Crystal & Space group & Theory & Result \\
\hline
rock-salt ScS & Fm-3m & G0W0 from r²SCAN & lifetime of electrons at 2 eV by G0W0 2.3 fs; inelastic mean free path of electrons at 2 eV by G0W0 0.72 nm; inelastic mean free path of electrons at 5 eV by G0W0 0.4 nm; lifetime of holes at 2 eV by G0W0 2.7 fs; inelastic mean free path of holes at 2 eV by G0W0 1.5 nm \\
Fe5Sn & P-3m1 & r²SCAN+rVV10 & energy of formation 0.03 eV per atom \\
Nb3Te2 & I4/mmm & G0W0 from r²SCAN & lifetime of electrons at 2 eV by G0W0 6.6 fs; inelastic mean free path of electrons at 2 eV by G0W0 1.94 nm; inelastic mean free path of electrons at 5 eV by G0W0 0.7 nm; lifetime of holes at 2 eV by G0W0 6.3 fs; inelastic mean free path of holes at 2 eV by G0W0 1.9 nm \\
K2SO3(0001) & P-3m1 & r²SCAN+rVV10 & surface energy 0.41 J/m² \\
GaTiF6 & P-1 & r²SCAN+U & bulk modulus 29 GPa \\
InGa3O6 & Cm & r²SCAN & energy of formation -2.00 eV per atom \\
Mg2VRh5B2 & P4/mbm & GGA-PBEsol & bulk modulus 214 GPa \\
ZrTeS & P3m1 & Boltzmann equation in r²SCAN+rVV10 & share of the lattice thermal conductivity that is tunnelling between modes at 300 K by the Boltzmann equation in r2SCAN 0.00 %; mean width of the phonons, as a share of their frequency, at 300 K by the Boltzmann equation in r2SCAN 1.20 % \\